Calculated properties

With RPBE, we obtain for a defect pair of the carbon interstitial and an aluminum vacancy in Al5Mo (R-3c, No. 167) (vacancy on the 18e Al site, in a hole beside the vacant site) (remark: not checked against measurements) a formation energy relative to that of C's most stable site (extreme Al-rich limit, where a native defect costs no energy) of 1.14 eV, a formation energy relative to that of C's most stable site (extreme Mo-rich limit, where a native defect costs no energy) of 0.46 eV and a formation energy relative to that of C's most stable site (chemical potentials midway between their two extremes) of 0.71 eV.